cubic BaTiO₃ in Pm3̄m by WC (remark: doubtful: it includes the strain energy of another functional's geometry) -> ΔE (vs. Amm2 phase) 3.63 meV per atom
Sr2ZrHfO6 in I4/m by DFT-PBEsol -> ΔE (vs. Amm2 phase) -37.20 meV per atom